compound & symmetry & theory & cell volume per atom [Å³/atom] \\
\hline
Zn(O$_{2}$)Cl$_{2}$ & P$\bar{1}$ & r2SCAN+rVV10 & 19.4 \\
BaSrNCl & R$\bar{3}$m & r2SCAN+rVV10 & 24.9 \\
V4GeSiN2 & P-6m2 & r2SCAN & 11.6 \\
SrCdBiH & P4/nmm & r2SCAN & 24.3 \\